First-principles data

[r²SCAN] Sc4Al3N7 (R-3m): ΔEf = -1.82 eV atom⁻¹